Simulation summary

At the HSE06 level, a film, in (10-10) orientation, of NiTi6As2 (about 12 Å thick (on the ordered crystal's own axes)) shows a calculated band gap of 0.0 eV. According to HSE06, the (11-20) facet of Ga2Cu2ScY (#164) (4.2 Å film) has a calculated band gap of 0.0 eV. According to OFR2, ordered Sr0.5Ca0.5Ag (#123) has a calculated band gap of 0.0 eV. At the HSE06 level, the (010) facet of ordered Bi2S2.5Se0.5 (#12) (6.1 Å film) shows a calculated band gap of 1.3 eV. At the r2SCAN level, Zn5CdMg2O8 (#6) shows a calculated band gap of 1.3 eV. According to r²SCAN+SOC, Ti2V3Mo2 (C2/m) has a calculated band gap of 0.0 eV. At the HSE06 level, the (100) facet of IrTi4Zr (#12) (4.0 Å film) shows a calculated band gap of 0.0 eV. At the SCAN level, In2Ag3LiBa2Ge2 (#25) shows a calculated band gap of 0.0 eV. At the HSE06 level, Ca2Pd6Ge3 (P-62m) shows a calculated band gap of 0.0 eV. At the PBEsol level, PdTa8 (#139) shows a calculated band gap of 0.0 eV. At the SOGGA level, Fe5B2 (#65) shows a calculated band gap of 0.0 eV. At the r²SCAN+D3(BJ) level, YLiI4 (#10) shows a calculated band gap of 2.5 eV. According to PBE0@PBE, a two-dimensional crystal of ordered AgBr0.5I0.5 (#186) (1 layer) has a calculated band gap of 3.5 eV. At the LDA level, a (100) film of CaAl2Se4 (about 7 Å thick (on the ordered crystal's own axes)) shows a calculated band gap of 2.8 eV. At the HSE06 level, the (010) facet of CoTa (#63) (4.1 Å film) shows a calculated band gap of 0.0 eV. At the r2SCAN level, the (110) facet of CuRuNb (#107) (11.4 Å film) shows a calculated band gap of 0.0 eV. According to HSE06, the (100) facet of Cs2GeF2Cl4 (#139) (14.0 Å film) has a calculated band gap of 4.7 eV. At the HSE06 level, the (10-10) facet of NiAs-type BaO (16.2 Å film) shows a calculated band gap of 1.7 eV. Measurements on bulk BaO (Fm-3m) find a band gap of 4.2 eV (single crystal). At the HISS level, the (010) surface of Pt5NiGe4 (Amm2) (6.9 Å film) shows a calculated band gap of 0.0 eV. At the HSE06 level, NiCoIr2Zr2Hf2 (#115) shows a calculated band gap of 0.0 eV. At the HSE06 level, YHfCoAs2 (P63mc) shows a calculated band gap of 0.3 eV. According to PBEsol, the (10-10) facet of BiCuYb (#186) (7.9 Å film) has a calculated band gap of 0.0 eV. According to HSE06+D3, a two-dimensional crystal of CdAt2 (#166) (2 layers) has a calculated band gap of 2.5 eV. According to r2SCAN, Zn2Mg2SSe3 (#8) has a calculated band gap of 2.2 eV. At the HISS level, the (101) facet of Pt4Ta (#87) (13.3 Å film) shows a calculated band gap of 0.0 eV. According to HSE06, Ag3SbO4 (#218) (remark: doubtful) has a calculated band gap of 0.4 eV. According to rVV10, Pb4Au2Sr3 (#12) has a calculated band gap of 0.0 eV. At the r2SCAN level, Ag3CuCa4Te4F4 (#121) shows a calculated band gap of 1.9 eV. At the HSE06 level, β-USi2 shows a calculated band gap of 0.0 eV. According to HSE06, the (001) surface of PdHg (P213) (7.8 Å film) has a calculated band gap of 0.0 eV. At the HSE06 level, RuZr6TeSe (#174) shows a calculated band gap of 0.0 eV. At the HSE06+D3(BJ) level, PtHf4S10 (#12) shows a calculated band gap of 1.9 eV.